GaO3Sc (space group Pm-3m, No. 221) by revPBE → B0 99 GPa